When ScTaTcIr (F-43m) is calculated with DFT-r2SCAN, the phonon-limited resistivity at 300 K along the best direction in r2SCAN is 8.44 μΩ cm, the ratio of the highest to the lowest resistivity by direction in r2SCAN is 1, the phonon-limited resistivity at 77 K by Ziman's formula in r2SCAN is 1.09 μΩ cm, the rise of the phonon-limited resistivity with temperature at 300 K in r2SCAN is 0.375 % per K, the Drude lifetime of the electrons at 300 K in r2SCAN is 75.9 fs and the plasma energy in r2SCAN is 2.76 eV. When BaPd2As2 (P4/mmm) is calculated with DFT-r2SCAN, the phonon-limited resistivity at 300 K along the best direction in r2SCAN is 22.49 μΩ cm. We ran DFT-r2SCAN on CaZnSn (P6$_{3}$mc) and found that its phonon-limited resistivity at 300 K along the best direction in r2SCAN is 31.96 μΩ cm, its ratio of the highest to the lowest resistivity by direction in r2SCAN is 1.93, its phonon-limited resistivity at 77 K by Ziman's formula in r2SCAN is 6.78 μΩ cm, its rise of the phonon-limited resistivity with temperature at 300 K in r2SCAN is 0.35 % per K, its Drude lifetime of the electrons at 300 K is 47.6 fs and its plasma energy in r2SCAN is 1.64 eV. When Li2PdAu2 (R-3m) is calculated with DFT-r2SCAN, the phonon-limited resistivity at 300 K along the best direction in r2SCAN is 2.61 μΩ cm, the ratio of the highest to the lowest resistivity by direction in r2SCAN is 11.34, the phonon-limited resistivity at 77 K by Ziman's formula in r2SCAN is 0.76 μΩ cm, the rise of the phonon-limited resistivity with temperature at 300 K in r2SCAN is 0.354 % per K, the Drude lifetime of the electrons at 300 K in r2SCAN is 25.5 fs and the plasma energy in r2SCAN is 7.15 eV.